[LDA] NbSiC2 [P3m1, trigonal]: DOS near E_F (about ±0.4 eV) = 0.371 states/eV per atom